Simulation summary

RbK2CmV2O8 in P-3m1; DFT (r2SCAN); mean Bader basin volume V_Bader of Rb: 26.8 Å^3; mean Bader basin volume V_Bader of K: 19.5 Å^3; mean Bader volume per curium atom: 17.2 Å^3; mean Bader basin volume V_Bader of V: 7.6 Å^3; mean Bader basin volume V_Bader of O: 17.9 Å^3
H₉Si₃N in P1̄, triclinic; r2SCAN+rVV10; mean Bader basin volume V_Bader of N: 19.1 Å^3; mean Bader basin volume V_Bader of H: 12.6 Å^3; mean Bader basin volume V_Bader of Si: 5.3 Å^3
Tl₂CaSnO₆ in R3, rhombohedral; DFT (r2SCAN); mean Bader basin volume V_Bader of Tl: 16.8 Å^3; mean Bader basin volume V_Bader of Ca: 11.5 Å^3; mean Bader basin volume V_Bader of Sn: 10.2 Å^3; mean Bader basin volume V_Bader of O: 13.8 Å^3
Ba3Ag2Ge3 in Cmcm; DFT (r2SCAN); mean Bader basin volume V_Bader of Ba: 29.2 Å^3; mean Bader basin volume V_Bader of Ag: 27.0 Å^3; mean Bader basin volume V_Bader of Ge: 32.3 Å^3
La5Ga2Bi2 in Cmce; r2SCAN+rVV10; mean Bader basin volume V_Bader of La: 26.4 Å^3; mean Bader basin volume V_Bader of Ga: 33.7 Å^3; mean Bader basin volume V_Bader of Bi: 45.4 Å^3
RaBAsO₅ in P3₁21, trigonal; DFT (r2SCAN); mean Bader basin volume V_Bader of Ra: 27.4 Å^3; mean Bader basin volume V_Bader of B: 1.2 Å^3; mean Bader basin volume V_Bader of As: 8.0 Å^3; mean Bader basin volume V_Bader of O: 15.8 Å^3
BaGeRuO₅ in C2/c, monoclinic; DFT (r2SCAN); mean Bader basin volume V_Bader of Ba: 22.5 Å^3; mean Bader basin volume V_Bader of Ge: 8.0 Å^3; mean Bader basin volume V_Bader of Ru: 11.1 Å^3; mean Bader basin volume V_Bader of O: 13.6 Å^3
Li2BeB2O5 in C2/c; DFT (r2SCAN); mean Bader basin volume V_Bader of Li: 3.1 Å^3; mean Bader basin volume V_Bader of Be: 1.4 Å^3; mean Bader basin volume V_Bader of B: 1.5 Å^3; mean Bader basin volume V_Bader of O: 15.5 Å^3
MgGaAl in P6̄m2, hexagonal; DFT (r2SCAN); mean Bader basin volume V_Bader of Mg: 6.5 Å^3; mean Bader basin volume V_Bader of Ga: 28.2 Å^3; mean Bader basin volume V_Bader of Al: 19.6 Å^3
Mg₃Pd₄Si in I4/mmm, tetragonal; DFT (r2SCAN); mean Bader basin volume V_Bader of Mg: 5.4 Å^3; mean Bader basin volume V_Bader of Pd: 22.6 Å^3; mean Bader basin volume V_Bader of Si: 13.9 Å^3
Ca2Ag2BiSb in Pm; r2SCAN+rVV10; mean Bader basin volume V_Bader of Ca: 14.5 Å^3; mean Bader basin volume V_Bader of Ag: 24.8 Å^3; mean Bader basin volume V_Bader of Bi: 40.9 Å^3; mean Bader basin volume V_Bader of Sb: 39.3 Å^3
Cu₃Se₂ in R3m, rhombohedral; DFT (r2SCAN); mean Bader basin volume V_Bader of Cu: 13.7 Å^3; mean Bader basin volume V_Bader of Se: 24.2 Å^3
HoOs₂Si₂ in I4/mmm, tetragonal; DFT (r2SCAN); mean Bader basin volume V_Bader of Ho: 15.2 Å^3; mean Bader basin volume V_Bader of Os: 21.7 Å^3; mean Bader basin volume V_Bader of Si: 12.0 Å^3
Cs₃Hg₂F₇ in I4/mmm, tetragonal; DFT (r2SCAN); mean Bader basin volume V_Bader of Cs: 34.9 Å^3; mean Bader basin volume V_Bader of Hg: 17.4 Å^3; mean Bader basin volume V_Bader of F: 15.7 Å^3
ordered Hf₀.₅Zr₁.₅Cu in P4mm, tetragonal; DFT (r2SCAN); mean Bader basin volume V_Bader of Hf: 18.7 Å^3; mean Bader basin volume V_Bader of Zr: 18.2 Å^3; mean Bader basin volume V_Bader of Cu: 19.5 Å^3
Hf₃Pt₁₂Al in P4/mmm, tetragonal; DFT (r2SCAN); mean Bader basin volume V_Bader of Hf: 11.3 Å^3; mean Bader basin volume V_Bader of Pt: 17.7 Å^3; mean Bader basin volume V_Bader of Al: 5.7 Å^3